Computed values

1. SnGeSc4Te8 (R3m): GGA-PBEsol mh* (harmonic average over directions) 0.561 m_e
2. ordered PbI1.5Br0.5 (P-3m1): optB88-vdW mh* (harmonic average over directions) 0.998 m_e
3. ordered AlAs0.75Sb0.25 (I-42m): vdW-DF3-opt2 mh* (harmonic average over directions) 0.202 m_e, ΔE vs. P-4m2 order -1.589 meV per atom
4. HfTiSnS6 (P3m1): AK13 mh* (harmonic average over directions) 1.533 m_e
5. C23H6F10O2S2 (P-1), at 2 GPa: HISS (remark: doubtful) mh* (harmonic average over directions) 1.944 m_e
6. CH4N2S (P2_1/c), at 8 GPa: r2SCAN+D4 mh* (harmonic average over directions) 1.301 m_e
7. V4Co5Sb5 (I-4): WC mh* (harmonic average over directions) 1.717 m_e
8. Li2O (Pnma), at 16 GPa: GGA-PBEsol mh* (harmonic average over directions) 1.455 m_e
9. C20H19NO4 (P-1), -1.2% biaxial strain in the (010) plane: r2SCAN+D3(BJ) (remark: doubtful) mh* (harmonic average over directions) 4.176 m_e
10. C13H6S12 (P-1), at 0.5 GPa: rVV10 mh* (harmonic average over directions) 1.079 m_e
11. C5H5BrClN (Pca2_1), at 1 GPa: DFT-LDA (remark: doubtful) mh* (harmonic average over directions) 3.509 m_e
12. CsSbSeTe (R3m): HSE (remark: doubtful) mh* (harmonic average over directions) 0.502 m_e
13. KBi2NbO6 (C2/m): r²SCAN mh* (harmonic average over directions) 2.083 m_e
14. ordered In0.25Ga0.75Se (R3m): rev-vdW-DF2 mh* (harmonic average over directions) 0.121 m_e
15. Ba2BiTaO6 (R-3), at 6 GPa: r²SCAN (remark: doubtful) mh* (harmonic average over directions) 0.395 m_e
16. SrGa2O4 (Pnma), on the lattice of CaGa2O4: r²SCAN mh* (harmonic average over directions) 1.485 m_e
17. Pb2LiCuS2F2 (P-4m2), -1.2% biaxial strain in the (001) plane: GGA-PBEsol mh* (harmonic average over directions) 1.054 m_e, strain energy 1.724 meV per atom, average of the two in-plane principal stresses (tension taken as positive) -1.242 GPa
18. C2Cl4N3P (Cmcm), -3% uniaxial strain along [001], other dimensions held: DFT-LDA (remark: doubtful) mh* (harmonic average over directions) 2.207 m_e
19. Bi6S2Te7 (C2/m): r2SCAN+D3(BJ) mh* (harmonic average over directions) 0.269 m_e
20. Hf2CN4 (P-3m1), +3% biaxial strain in the (0001) plane: r²SCAN mh* (harmonic average over directions) 1.064 m_e, strain energy 20.63 meV per atom, average of the two in-plane principal stresses (tension taken as positive) 8.521 GPa
21. In3Al2PSb4 (C2), -3% biaxial strain in the (001) plane: WC mh* (harmonic average over directions) 0.120 m_e
22. CAuClSe (Cmcm), -0.5% biaxial strain in the (010) plane: r2SCAN+D3(BJ) mh* (harmonic average over directions) 1.120 m_e
23. Mg2ZrTiN4 (P2/m): r²SCAN mh* (harmonic average over directions) 0.462 m_e
24. SrPtO3 (P6_3/mmc): r2SCAN+rVV10 mh* (harmonic average over directions) 1.742 m_e
25. H2CdF4 (C2/m), at 2.5 GPa: DFT-LDA mh* (harmonic average over directions) 2.586 m_e
26. Sr3Sc4O9 (R3): GGA-PBEsol (remark: doubtful) mh* (harmonic average over directions) 1.602 m_e
27. MgCd5S5Se (P3m1): rSCAN mh* (harmonic average over directions) 0.457 m_e
28. C6H4F4Br2N2 (P-1): r2SCAN+D3(BJ) (remark: doubtful) mh* (harmonic average over directions) 1.982 m_e
29. Mg2STe (I-42d): r²SCAN mh* (harmonic average over directions) 0.901 m_e, isotropic shear modulus μ (Hill approximation) 17.22 GPa, Young's modulus (Voigt–Reuss–Hill average) 46.16 GPa, elastic stiffness coefficient c11 61.10 GPa, elastic stiffness coefficient c12 41.50 GPa
30. C13H10N4O5 (C2), at 1 GPa: DFT-LDA (remark: doubtful) mh* (harmonic average over directions) 2.861 m_e
31. ZnHgSSe (P3m1), -3% biaxial strain in the (10-10) plane: GGA-PBEsol (remark: doubtful: the gap is so narrow that the bands may be inverted) mh* (harmonic average over directions) 0.107 m_e
32. monoclinic Y2O3 (C2/m), at 10 GPa: GLLB-SC mh* (harmonic average over directions) 1.845 m_e